Relaxed structures from a DFT study of In on Hf's site next to Zr on Hf's site in HfO2 (P21/c)

They can include metastable forms, forms that only their symmetry keeps from distorting, and reference structures, such as a clean host or a free molecule. Many lattices were held, and may come from another functional. Learned potentials proposed many of the starting structures, and made any amorphous part.

A supercell with the defect (46 Hf, 1 In, 96 O and 1 Zr atoms, net moment 1 μB), relaxed in HSE06:
144
Lattice="-4.2489 10.3633 -5.2169 4.2489 10.3633 5.2169 11.0918 -5.1816 -5.2374" pbc="T T T"
In 7.726 5.313 -8.976
O 6.219 6.542 -7.918
O 6.617 3.799 -7.719
O 6.636 9.066 -7.742
O 8.482 0.874 -7.052
O 8.476 11.254 -7.055
O 3.378 6.063 -7.041
Hf 5.094 4.966 -6.765
Hf 5.056 10.164 -6.769
O 8.506 6.056 -6.731
Hf 7.308 2.367 -6.323
Hf 2.19 7.556 -6.311
Hf 7.231 7.636 -6.323
O 9.008 -1.703 -6.034
O 9.038 3.446 -6.025
O 3.909 3.467 -6.033
O 3.908 8.646 -6.026
O -1.22 8.664 -5.994
O 9 8.678 -6.034
O 10.791 -3.884 -5.418
O 5.739 1.252 -5.352
O 10.856 1.259 -5.351
O 10.854 11.61 -5.358
O 0.625 6.439 -5.337
O 10.892 6.435 -5.342
O 5.731 6.45 -5.328
O 0.633 11.612 -5.338
O 5.73 11.615 -5.344
O 6.215 3.922 -5.12
O 1.103 9.106 -5.106
O 6.217 9.098 -5.117
O 8.121 6.802 -4.555
O 8.044 1.712 -4.431
O 2.928 6.9 -4.421
O -2.209 12.135 -4.382
O 2.937 12.085 -4.431
O 8.048 12.064 -4.441
Hf 9.779 -2.387 -4.165
Hf 4.644 2.801 -4.153
Hf 9.801 8 -4.172
Hf 9.755 13.166 -4.16
Hf 9.755 2.801 -4.15
Hf -0.468 7.999 -4.126
Hf 4.632 7.983 -4.135
Zr -0.492 13.159 -4.125
Hf 4.65 13.177 -4.147
Hf 6.866 0.212 -3.71
Hf 11.981 0.231 -3.717
Hf 1.755 5.391 -3.699
Hf 6.853 5.368 -3.713
Hf 11.997 5.406 -3.707
Hf 1.763 10.583 -3.703
Hf 6.87 10.581 -3.703
Hf 11.993 10.585 -3.715
Hf 6.876 15.764 -3.708
O 8.578 -0.878 -3.425
O 3.479 4.306 -3.419
O 8.571 4.291 -3.419
O 8.557 9.427 -3.416
O 3.48 9.502 -3.423
O 3.471 14.668 -3.41
O 8.588 14.677 -3.426
O -1.575 9.506 -3.324
O 10.415 6.524 -2.75
O 10.412 11.672 -2.752
O 5.299 1.338 -2.735
O 10.409 1.343 -2.738
O 0.195 6.514 -2.725
O 5.307 6.51 -2.732
O 0.203 11.682 -2.702
O 5.312 11.7 -2.737
O 5.311 16.88 -2.733
O 5.783 -1.334 -2.504
O 0.67 3.844 -2.498
O 5.792 3.853 -2.513
O 10.889 3.856 -2.518
O 0.724 9.014 -2.486
O 5.78 9.025 -2.51
O 10.899 9.028 -2.522
O 0.671 14.216 -2.489
O 5.786 14.213 -2.508
O 7.643 6.103 -1.885
O 2.501 0.872 -1.807
O 7.605 0.882 -1.826
O 2.506 6.041 -1.815
O 12.718 6.057 -1.835
O 2.514 11.241 -1.816
O 7.624 11.238 -1.838
O 2.509 16.428 -1.82
Hf 9.332 4.972 -1.551
Hf 4.215 -0.216 -1.527
Hf -0.894 4.965 -1.527
Hf 4.218 4.956 -1.529
Hf -0.805 10.098 -1.482
Hf 4.223 10.15 -1.534
Hf 9.333 10.139 -1.547
Hf -0.903 15.34 -1.534
Hf 4.22 15.335 -1.535
Hf 1.316 2.366 -1.074
Hf 6.432 2.383 -1.089
Hf 11.545 2.379 -1.103
Hf 1.348 7.537 -1.085
Hf 6.439 7.558 -1.096
Hf 11.555 7.559 -1.1
Hf 1.345 12.743 -1.089
Hf 6.444 12.74 -1.1
Hf 1.321 17.928 -1.09
O 3.039 3.459 -0.814
O 8.145 3.486 -0.808
O 13.24 3.474 -0.821
O 3.058 8.639 -0.812
O 8.143 8.659 -0.798
O 3.051 13.833 -0.804
O 4.876 6.439 -0.123
O 9.988 6.438 -0.133
O 4.881 11.622 -0.13
O 0.234 3.939 0.11
O 5.358 3.93 0.097
O 10.461 3.926 0.099
O 0.257 9.098 0.118
O 5.36 9.109 0.102
O 10.458 9.104 0.094
O 0.24 14.283 0.113
O 5.362 14.288 0.104
O 0.195 19.431 0.054
O 2.078 6.905 0.794
O 7.194 6.878 0.771
O 12.299 6.902 0.782
O 2.085 12.087 0.799
O 7.19 12.072 0.78
O 2.064 17.278 0.802
Hf 3.795 7.992 1.076
Hf 8.895 7.987 1.07
Hf 3.796 13.171 1.08
Hf 6.005 5.393 1.519
Hf 6.009 10.578 1.519
O 2.612 4.344 1.801
O 2.612 9.492 1.799
O 7.717 9.476 1.814
O 2.615 14.675 1.803
O 4.445 6.521 2.487
O 4.451 11.693 2.473
O 4.924 9.03 2.702
Hf 3.348 10.151 3.684
